formula & space group & case & method & remark & result \\
\hline
amorphous In-Ga-Zn oxide (In:Ga:Zn = 1:4:1) & - & O atom (bonded to 1 In and 2 Ga; 2.89 Å from the defect) at an O vacancy holding two H (charge +2; as one H on metal and a hydroxyl; the missing O was bonded to 1 In, 1 Ga and 1 Zn; nearest metals Ga at 2.0 Å, In at 2.2 Å, Zn at 2.2 Å, Ga at 3.2 Å and Ga at 3.8 Å) & LAK on r2SCAN geometries & such values missed their lab check; a learned potential made the glass & ¹⁷O quadrupolar coupling constant C_Q 3.76 MHz \\
TaN(100) (cubic, clean, distorted) & - & intact adsorbed SiMe3(OMe), at a coverage of 0.65/nm² & r2SCAN on r2SCAN+rVV10 geometries & the thin slab distorts; the surface is metastable, as it has a lower form; at best metastable, as a reacted form is lower & surface work function in the presence of the adsorbate 2.50 eV \\
reaction AlH(CH3)2* → Al(CH3)2* + H* on Al-terminated θ-CuAl2(001) precovered with 2.2 dmap per nm² & - & 1.83 nm² cell, dmap: 1-dimethylamino-2-propoxide & RPBE//rev-vdW-DF2 & the surface itself rearranges; the top lies below the separated reactants or products & E$_{TS}$ − E(separately adsorbed products) -0.11 eV; E$_{TS}$ relative to the gas-phase reactant -0.01 eV \\
wurtzite GaN & P63mc & Mn on Ga's site next to Zn on Ga's site, charge 0, spin 3/2, about Cs symmetry, nucleus: Ga with 4 N at 1.94 to 1.98 Å, 3.18 Å from the atom with the most spin, mean of 2 alike & DFT-HSE06 & - & C$_Q$(⁶⁹Ga) 8.04 MHz; electric field gradient asymmetry parameter 0.25; local spin population from Voronoi analysis 0.005 electrons; atomic s spin population ρ$_s$ (PAW sphere) 0.002 electrons; p-orbital spin population in the atom's PAW sphere 0.003 electrons \\
alpha-Al2O3 & R-3c & C on O's site next to Y on Al's site, charge 0, spin 1, about C1 symmetry, nucleus: C with 3 Al at 1.93 to 2.10 Å and 1 Y at 2.35 Å, part of the defect and with the most spin & PBEsol on HSE06 geometries & - & ¹³C isotropic hyperfine parameter a$_{iso}$ 34.7 MHz; b(¹³C) (where A∥ = a + 2b) -32.5 MHz; local spin population from Voronoi analysis 1.393 electrons \\
near-interface oxygen vacancy in a-Y$_2$O$_3$/a-SiO$_2$ & - & 5.3 Å into a-Y$_2$O$_3$ from interface 1, 3 Y neighbors, E$_F$ = E$_{VBM}$(a-Y$_2$O$_3$), O$_2$ molecule reference & HISS & one site in one model; not checked against measurements & defect formation energy in charge state +1 1.93 eV; defect formation energy in charge state 0 6.61 eV \\
ordered ZnSe$_{0.25}$S$_{0.75}$ & P$\bar{4}$3m & $\mathrm{C_{S}}$ center, ordered alloy, at the chemical-potential limit that minimizes the defect formation energy, μ_C = 0 eV and μ_S = -1.97 eV referenced to the elements & r2SCAN with HSE06 band edges & not checked against measurements & defect formation energy at the valence band maximum (q = +3) 3.53 eV; defect formation energy at the valence band maximum (q = +2) 3.72 eV; defect formation energy at the valence band maximum (q = +1) 4.09 eV; defect formation energy at the valence band maximum (q = 0) 4.25 eV; defect formation energy at the valence band maximum (q = -1) 5.20 eV; defect formation energy at the valence band maximum (q = -2) 7.07 eV \\
clean InAs(111)B-2×2 & - & reaction Zn(C2H5)2(g) → ZnC2H5* + C2H5* (dissociative adsorption) at two atoms of one trimer (bare As and bare As), 1.92 nm² cell & transition-state theory on RPBE//r2SCAN+rVV10 & r2SCAN+rVV10 missed its lab check on barriers & log10 r (r in s⁻¹ per free site), from the gas phase at 1 Torr and 400 °C -10.6; log10 r (r in s⁻¹ per free site), from the gas phase at 1 Torr and 550 °C -8.6; log10 r (r in s⁻¹ per free site), from the gas phase at 1 Torr and 700 °C -7.1 \\
bare rutile SnO$_2$(110) & - & ordered monolayer of the phosphonic acid C12H24F3O3P (R-PO(OH)2 → RPO3H* + H*, R = 12,12,12-trifluorododecyl, H* on a surface anion), 3.11 molecules/nm², 2 per cell & r2SCAN+rVV10 on rev-vdW-DF2 geometries & this kind of calculation missed its lab check; sensitive to the slab's thickness; such changes were mostly too negative; a proton has passed between the heads, so the equation gives their average form & work function shift ΔΦ on coating (vacuum-level step, excluding band bending) -0.79 eV \\
amorphous In-Zn-O with In:Zn = 1:3 & - & nearest metal to an H on metal at an O vacancy holding one H (charge +1) & r2SCAN ΔSCF & not checked against measurements; a learned potential made the glass; without the cell's charged background, about 0.2 eV higher per unit of positive charge; some sites aren't minima in HSE06; some sites include a lasting rearrangement of the glass & average Zn 2p binding energy shift for 20 sites occupied by Zn, with respect to the Zn average in the defect-free film 0.38 eV; Zn 2p BE shift vs. the defect-free film's Zn mean (lowest of 20 Zn sites) 0.09 eV; shift in Zn 2p core-electron binding energy (ΔCEBE) from the Zn average of the film without defects, maximum of 20 zinc sites 1.03 eV \\
H$_2$ adsorbed on Rh(111) with an F precoverage of 11.9 nm⁻² & - & A = 1.01 nm² & optB88-vdW//rev-vdW-DF2 & the same calculation in rev-vdW-DF2 missed its lab check on clean surfaces & adsorption energy E$_{ads}$ (negative = bound) -0.27 eV \\
low-cristobalite SiO$_2$(101) carrying 4.9 single (Q³) SiOH groups per 100 Å² & - & reaction O-InMe(dmp)* + NH3 → O-In(NH2)(dmp)* + CH4 (co-reactant's ligand exchange; following O-H* + InMe2(dmp) → O-InMe(dmp)* + CH4; the grafted In is bonded to one O of the surface; dmp = 3-dimethylaminopropyl), simulation cell of area 1.63 nm² & transition-state theory on rev-vdW-DF2//r2SCAN+rVV10 & r2SCAN+rVV10 missed its lab check on barriers; a higher saddle may lie on the way & log10 of the barrier-crossing rate in s⁻¹ per vacant site from the gas phase at 100 °C and 1 Torr -6.4; log10 of the barrier-crossing rate in s⁻¹ per vacant site from the gas phase at 200 °C and 1 Torr -4.7; log10 of the barrier-crossing rate in s⁻¹ per vacant site from the gas phase at 300 °C and 1 Torr -3.5; log10 of the barrier-crossing rate in s⁻¹ per vacant site from the gas phase at 400 °C and 1 Torr -2.7; common logarithm of the rate coefficient in s⁻¹ for reaction from the adsorbed state at T = 100 °C -3.9; common logarithm of the rate coefficient in s⁻¹ for reaction from the adsorbed state at T = 200 °C -0.5 \\